Calculations on the (010) face of ordered Hf0.5Ti0.5Si [Pmc21, orthorhombic] (5.1 Å thick film) with revPBE yield a workfunction of 4.0 eV.